FeLiAs(100) surface (P4/nmm), 7.5-Å-thick slab by SevenNet-l3i5 (machine-learned potential) => E$_{surf}$ 0.84 J/m^2
ordered Sn$_{0.5}$Ge$_{0.5}$Se$_{0.5}$Te$_{0.5}$(11$\bar{2}$0) surface (R3m), 6.4-Å-thick slab by PET-OMAD-S (machine-learned potential) => E$_{surf}$ 0.49 J/m^2
rhombohedral Bi(0001) surface (R$\bar{3}$m), 15.5-Å-thick slab by revPBE (remark: doubtful: it includes the strain energy of another functional's geometry) => E$_{surf}$ 0.05 J/m^2; vs experiment: Bi (phase not stated): mean surface energy 0.501 J/m² (509 to 518 K)
ordered AlAs$_{0.5}$P$_{0.5}$(11$\bar{2}$0) surface (P3m1), 3.9-Å-thick slab by DFT-LDA => E$_{surf}$ 0.79 J/m^2
Ca2SrPBi (P4/mmm), (110) surface, 6.1 Å film by MACE-MPA-0 (machine-learned potential) => E$_{surf}$ 0.41 J/m^2
rock-salt AgCl (Fm-3m), (001) surface, 13.6 Å film by r2SCAN meta-GGA (remark: doubtful: it includes the strain energy of another functional's geometry) => E$_{surf}$ 0.19 J/m^2
ordered Mo$_{0.75}$W$_{0.25}$Si$_2$(010) surface (Immm), 7.8-Å-thick slab by PET-MAD-S 1.6 (machine-learned potential) => E$_{surf}$ 2.09 J/m^2
LiAgS(100) surface (Cmcm), 4.5-Å-thick slab by DFT-LDA => E$_{surf}$ 0.43 J/m^2
gamma-AlTi(110) surface (P4/mmm), 17.9-Å-thick slab by GGA-PBE => E$_{surf}$ 1.65 J/m^2
CuNi(11$\bar{2}$0) surface (P$\bar{6}$m2), 7.4-Å-thick slab by PET-OMat-S (machine-learned potential) => E$_{surf}$ 2.10 J/m^2
Cd$_4$BeSe$_2$Te$_3$(010) surface (Cm), 4.3-Å-thick slab by PET-OMAD-S (machine-learned potential) => E$_{surf}$ 0.25 J/m^2
RhPt (P4/mmm), (110) surface, 7.7 Å film by DFT-LDA (remark: doubtful: it includes the strain energy of another functional's geometry) => E$_{surf}$ 2.69 J/m^2
MnP-type NiSi(001) surface, 11.0-Å-thick slab by DFT-LDA (remark: doubtful: it includes the strain energy of another functional's geometry) => E$_{surf}$ 2.18 J/m^2
CdHf$_2$(001) surface (I4/mmm), 6.9-Å-thick slab by r2SCAN+rVV10 => E$_{surf}$ 3.01 J/m^2
ordered Zr$_{0.5}$Ti$_{0.5}$O$_2$(100) surface (C2/m), 12.1-Å-thick slab by rigid-ion Morse (force field) => E$_{surf}$ 1.27 J/m^2
Hf$_3$Ge$_2$(100) surface (P4/mbm), 10.6-Å-thick slab by r2SCAN meta-GGA (remark: doubtful: it includes the strain energy of another functional's geometry) => E$_{surf}$ 2.31 J/m^2